Simulation summary

- Al2S3 [Cm], on the lattice of Ga2S3: HSE06 mean distance to the closest neighbouring atom 2.213 Å, mean bond length between the Al site and its 4 nearest neighbours 2.269 Å
- monoclinic Cu₂SiSeS₂ [Cc]: LDA electron effective mass m* 0.19 m_e
- rhombohedral PbSi₈C [R3m]: GFN1-xTB (tight binding) cell volume per atom 21.3 Å³ per atom
- tetragonal In₂GaTe₂S [P4mm], under 3 GPa: rev-vdW-DF2 cell volume per atom 26.6 Å³ per atom
- Heusler FeCo₂Ge, (001) in-plane biaxial strain of +2%, no out-of-plane cell relaxation: PBEsol average Fermi velocity 2.079 10⁵ m/s, spin polarisation near the Fermi level -66.53 %, largest on-site spin moment 2.815 μ_B, E_strain 11.40 meV/atom, half-trace of the in-plane stress tensor (compression negative) 8.085 GPa
- rhombohedral La₈P₃NS₃ [R3̄m], biaxial ε∥ = -1%, (101̄0) plane: PBEsol mean density of states in a window of roughly ±0.4 eV centred on EF 0.597 states/eV per atom, E_strain 1.999 meV/atom, half-trace of the in-plane stress tensor (compression negative) -1.210 GPa
- tetragonal PdNiInSb [P4mm]: rMS-RPBEl (remark: doubtful: it includes the strain energy of another functional's geometry) enthalpy of formation -0.19 eV per atom
- cubic Mn₂₃Si₆ [Fm3̄m], under 1.5 GPa: r2SCAN (remark: doubtful) bulk elastic modulus 98 GPa